Simulation summary

r2SCAN with HSE06 band edges predicts that Zr2Ga on AlN(000-1) (remark: this method failed its lab check) has a barrier height Φ_Bn of 1.87 eV and a barrier height Φ_Bp of 3.74 eV.
r2SCAN+rVV10 with HSE06 band edges gives P-421c Pd4Se(100) on R-3m RbLuSe2(10-14) (remark: this method failed a lab check: a barrier's change between two metals on one substrate) a barrier height Φ_Bn of 1.41 eV and a barrier height Φ_Bp of 1.25 eV.
r2SCAN+rVV10 with HSE06 band edges predicts that I4/mmm TiAl3(101) on Fm-3m Mg2Sn(110) (remark: this method failed a lab check: a barrier's change between two metals on one substrate) has a barrier height Φ_Bn of 0.10 eV and a barrier height Φ_Bp of -0.06 eV.
r2SCAN+rVV10 with HSE06 band edges predicts that P63/mmc Ti3Al(0001) on P-3m1 CaI2(0001) (remark: this method failed a lab check: a barrier's change between two metals on one substrate) has a barrier height Φ_Bn of 1.26 eV and a barrier height Φ_Bp of 3.02 eV.
r2SCAN+rVV10 with HSE06 band edges predicts that P21/c Pt5Se4(001) on I-42d MgGeAs2(110) (remark: this method failed a lab check: a barrier's change between two metals on one substrate) has a barrier height Φ_Bn of 0.91 eV and a barrier height Φ_Bp of 0.60 eV.
r2SCAN with HSE06 band edges gives NiSi2 on Si(111), with segregated Mg (remark: this method failed its lab check) a barrier height Φ_Bn of 0.66 eV and a barrier height Φ_Bp of 0.46 eV.
r2SCAN with HSE06 band edges gives Si(100) with a GdSi2 overlayer, with interfacial La (remark: this method failed its lab check; 4f levels left out) a barrier height Φ_Bn of 0.45 eV and a barrier height Φ_Bp of 0.67 eV.
r2SCAN with HSE06 band edges gives Si(100) with an Er5Si3 overlayer, with interfacial Ba (remark: this method failed its lab check; 4f levels left out) a barrier height Φ_Bn of 0.39 eV and a barrier height Φ_Bp of 0.73 eV.
r2SCAN with HSE06 band edges gives MoIr on GaAs(110) (remark: this method failed its lab check) a barrier height Φ_Bn of 0.45 eV and a barrier height Φ_Bp of 0.77 eV.
r2SCAN predicts that interstitial F at the type-B NiSi2(111)/Si(111) interface (1.95 x 10^14 cm^-2) (remark: another sort of site lies lower; an idealized interface; this method failed its lab check) has an electron Schottky barrier height of 0.16 eV and a p-type Schottky barrier height of 0.62 eV.
r2SCAN with HSE06 band edges predicts that YPt2 on O-terminated diamond(110) (remark: this method failed its lab check) has a barrier height Φ_Bn of 3.82 eV and a barrier height Φ_Bp of 1.47 eV.
r2SCAN+rVV10 with HSE06 band edges predicts that tetragonal Ni3P(110) on tetragonal PbTiO3(100) (remark: this method failed a lab check: a barrier's change between two metals on one substrate) has a barrier height Φ_Bn of 0.99 eV and a barrier height Φ_Bp of 1.87 eV.
r2SCAN with HSE06 band edges predicts that Pd2Si on AlP(001) (remark: this method failed a lab check: a barrier's change between two contacts on one III–V crystal; this method failed a lab check: a barrier's change between two nitrides or other such compounds on Si or Ge) has a barrier height Φ_Bn of 0.82 eV and a barrier height Φ_Bp of 1.44 eV.
r2SCAN with HSE06 band edges predicts that InP(110) with a Re overlayer (remark: this method failed a lab check: a barrier's change between two contacts on one III–V crystal; this method failed a lab check: a barrier's change between two nitrides or other such compounds on Si or Ge) has a barrier height Φ_Bn of 0.21 eV and a barrier height Φ_Bp of 1.12 eV.
r2SCAN with HSE06 band edges gives 3C-SiC(110) with a VIr3 overlayer (remark: this method failed its lab check) a barrier height Φ_Bn of 0.65 eV and a barrier height Φ_Bp of 1.57 eV.
r2SCAN+rVV10 with HSE06 band edges gives fcc Ni(110) on orthorhombic Si2CN4(100) (remark: this method failed a lab check: a barrier's change between two metals on one substrate) a barrier height Φ_Bn of 3.50 eV and a barrier height Φ_Bp of 2.27 eV.
r2SCAN+rVV10 with HSE06 band edges gives monolayer WSi2N4 on Sb(0001) (remark: this method failed a lab check: a barrier's change between two contacts, against spectra) a barrier height Φ_Bn of 1.233 eV and a barrier height Φ_Bp of 1.461 eV.
r2SCAN with HSE06 band edges predicts that NiBi2 on AlGaN2(0001) (remark: this method failed its lab check) has a barrier height Φ_Bn of 1.65 eV and a barrier height Φ_Bp of 2.54 eV.
r2SCAN+rVV10 with HSE06 band edges gives orthorhombic NiSi(111) on orthorhombic Rb2PtS2(011) (remark: this method failed a lab check: a barrier's change between two metals on one substrate) a barrier height Φ_Bn of 0.75 eV and a barrier height Φ_Bp of 1.66 eV.
r2SCAN with HSE06 band edges gives HfCo2 on AlGaN2(10-10) (remark: this method failed its lab check) a barrier height Φ_Bn of 1.72 eV and a barrier height Φ_Bp of 2.46 eV.
r2SCAN+rVV10 with HSE06 band edges predicts that P63/mmc VP(10-10) on Pmc21 ScAlN2(100) [wurtzite (11-20)] (remark: this method failed a lab check: a barrier's change between two metals on one substrate) has a barrier height Φ_Bn of 1.67 eV and a barrier height Φ_Bp of 2.54 eV.
r2SCAN+rVV10 with HSE06 band edges gives the interface between Cu3Au(111) and BN(0001) (layered boron nitride structure) a barrier height Φ_Bn of 3.51 eV.
r2SCAN with HSE06 band edges gives H-terminated diamond(111) with a ScAu overlayer (remark: this method failed its lab check) a barrier height Φ_Bn of 4.11 eV and a barrier height Φ_Bp of 1.18 eV.
r2SCAN+rVV10 with HSE06 band edges predicts that Sb(0001) on BaSO4(001) (baryte structure) has a barrier height Φ_Bn of 4.61 eV.
r2SCAN+rVV10 with HSE06 band edges gives Cmcm TiSi2(010) on P-4m2 AlGaAs2(001) [zincblende (100)] (remark: this method failed a lab check: a barrier's change between two metals on one substrate) a barrier height Φ_Bn of 0.93 eV and a barrier height Φ_Bp of 0.82 eV.
r2SCAN with HSE06 band edges predicts that Si(111) with a PdGa overlayer (remark: this method failed its lab check) has a barrier height Φ_Bn of 0.69 eV and a barrier height Φ_Bp of 0.43 eV.
r2SCAN with HSE06 band edges predicts that Si(111) with a RhSi overlayer (remark: this method failed its lab check) has a barrier height Φ_Bn of 0.59 eV and a barrier height Φ_Bp of 0.53 eV. Experimentally, RhSi on Si has a Schottky barrier for electrons of 0.7 eV (300 K, n-type) and a Schottky barrier for holes of 0.34 eV (p-type).
r2SCAN+rVV10 with HSE06 band edges gives P4/mmm BaNb4O6(100) on Pnnm FeP2(101) (remark: this method failed a lab check: a barrier's change between two metals on one substrate) a barrier height Φ_Bn of 0.92 eV and a barrier height Φ_Bp of 0.70 eV.
r2SCAN with HSE06 band edges gives InP(110) with a NbCrN overlayer (remark: this method failed its lab check) a barrier height Φ_Bn of 0.44 eV and a barrier height Φ_Bp of 0.90 eV.
r2SCAN+rVV10 with HSE06 band edges predicts that 1L ZrSe2 in contact with Au(100) (remark: this method failed a lab check: a barrier's change between two contacts, against spectra) has a barrier height Φ_Bn of 0.284 eV and a barrier height Φ_Bp of 0.759 eV.
r2SCAN with HSE06 band edges gives ZrAs on GaN(000-1) (remark: this method failed its lab check) a barrier height Φ_Bn of -0.04 eV and a barrier height Φ_Bp of 3.19 eV.
r2SCAN with HSE06 band edges gives AlN(000-1) with a VPd3 overlayer (remark: this method failed its lab check) a barrier height Φ_Bn of 2.70 eV and a barrier height Φ_Bp of 2.91 eV.